HSE06 hybrid DFT gives VMnIrAl (No. 216) a calculated Eg of 0.53 eV. r2SCAN meta-GGA gives TiFeRuGa (No. 119) a calculated Eg of 0.00 eV. HSE06 hybrid DFT gives C₁₃H₅F₅O₂ (No. 4) a calculated Eg of 2.84 eV. r2SCAN meta-GGA predicts that RbTmBeS₃ (No. 63) (remark: 4f levels left out) has a calculated Eg of 3.07 eV. r2SCAN meta-GGA predicts that Pd7Pt2Ga2 (Imm2) has a calculated Eg of 0.00 eV. r²SCAN+rVV10 predicts that MgZnTe₂ (No. 62) has a calculated Eg of 2.10 eV. HSE06 hybrid DFT gives TlAg₃ZrSe₄ (No. 215) a calculated Eg of 2.57 eV. HSE06 hybrid DFT gives FrRb₃H₄ (No. 139) a calculated Eg of 3.24 eV.